DFT results

the Boltzmann equation for a metal (r²SCAN, scaled by Ziman's formula, with PBEsol's spin-orbit correction) gives Ta3Cu [P4/mmm] (spin-orbit: if heavy) a r2SCAN Ziman electron-phonon resistivity at 77 K, SOC-corrected where applicable of 7.48 μΩ-cm. the Boltzmann equation for a metal (r²SCAN, scaled by Ziman's formula, with PBEsol's spin-orbit correction) predicts that AcCdIn [C2/m] has a r2SCAN Ziman electron-phonon resistivity at 77 K, SOC-corrected where applicable of 14.46 μΩ-cm. the Boltzmann equation for a metal (r²SCAN, scaled by Ziman's formula, with PBEsol's spin-orbit correction) predicts that Sr3Hg2 [P4/mbm] has a r2SCAN Ziman electron-phonon resistivity at 77 K, SOC-corrected where applicable of 20.64 μΩ-cm. the Boltzmann equation for a metal (r²SCAN, scaled by Ziman's formula, with PBEsol's spin-orbit correction) predicts that HfWSi [Pnma] has a r2SCAN Ziman electron-phonon resistivity at 77 K, SOC-corrected where applicable of 6.18 μΩ-cm.